Simulation summary

Q: What does LDA give for Mo2Ir (space group Fm-3m)?
A: The density is 12.17 g/cm³, the mean distance to the nearest neighbour is 2.572 Å, the lattice constant a is 5.940 Å and the mean distance from the Ir site to its 8 nearest neighbours is 2.572 Å.